| formula | space group | method | result |
|---|---|---|---|
| PdPS4 | P-1 | r2SCAN+rVV10 | stiffness coefficient c44 16.7 GPa; stiffness coefficient c55 10.4 GPa; stiffness coefficient c66 10.5 GPa; stiffness coefficient c14 -1.7 GPa; stiffness coefficient c15 1.8 GPa; stiffness coefficient c16 -0.9 GPa |
| lutetium oxyselenide | P63/mmc, no. 194 | DFT-r2SCAN | 5d-projected electron count per Lu site in the occupied bands 1.3; mean energy of the filled lutetium 5d states measured from the valence band edge -3.79 eV; 4f-projected electron count per Lu site in the occupied bands 14; mean energy of the filled lutetium 4f states measured from the valence band edge -3.75 eV; 2p-projected electron count per O site in the occupied bands 4.9; mean energy of the filled oxygen 2p states measured from the valence band edge -3.95 eV |
| La2SSe | Pmmn, no. 59 | r2SCAN+rVV10 | imaginary part of the dielectric constant due to interband transitions at 3 eV 2.0; imaginary part of the dielectric constant due to interband transitions at 5 eV 5.6 |
| Cu2ZnF6 | Pnnm | r2SCAN+U | average partial charge on copper by Bader partitioning 1.45 e; average partial charge on zinc by Bader partitioning 1.53 e; average partial charge on fluorine by Bader partitioning -0.74 e |
| B12BrCs3H12 | R-3m, no. 166 | DFT-r2SCAN | bulk modulus B 15 GPa |
| Au4CaLa3 | I4/mmm, no. 139 | DFT-r2SCAN | unscreened Drude plasma frequency ħω_p 4.43 eV; smallest principal Drude plasma energy ħω_p 4.32 eV; lowest plasmon energy 11.67 eV; plasmonic figure of merit −ε′/ε″ at 633 nm 0.56; αs (opaque sample) 37 %; luminous transmittance T_lum for a 10 nm thin film 43 % |
| FrO6PtTe | P312, no. 149 | DFT-r2SCAN | Js 0.070 T; P(EF) -99 % |
| F4MoNa2O2 | P21/c, no. 14 | DFT-r2SCAN | average partial charge on sodium by Bader partitioning 0.91 e; average partial charge on molybdenum by Bader partitioning 2.93 e; average partial charge on oxygen by Bader partitioning -0.87 e; average partial charge on fluorine by Bader partitioning -0.75 e |